DFT results

W segregant at the N-terminated Cu(111)/WC-type TaN(0001) coincidence interface, interfacial solute density of one atom per 0.66 nm², 4:3 surface cells in coincidence at 30°, TaN side strained by -0.6% and -0.6% by r2SCAN meta-GGA (remark: not checked against measurements; an idealized interface, with no sites tried inside the TaN; the two sides sheared, so it depends on the coverage; the fracture surfaces are metastable) => free-surface segregation energy of a substitutional solute in copper, segregated to the Cu fracture surface (negative if bound) 0.04 eV